Simulation summary

- IrPt7 [Fm-3m]: r2SCAN meta-GGA N(E_F) including spin-orbit coupling 1.58 per eV per atom, E_coh (SOC) 5.26 eV atom⁻¹
- Y3MgPt12 [P4/mmm]: r2SCAN meta-GGA N(E_F) including spin-orbit coupling 0.76 per eV per atom, E_coh (SOC) 5.63 eV atom⁻¹
- V12PtGa3 [Pmmm]: r2SCAN meta-GGA N(E_F) including spin-orbit coupling 1.02 per eV per atom
- ScPt2Ga [I4/mmm]: r2SCAN meta-GGA N(E_F) including spin-orbit coupling 0.13 per eV per atom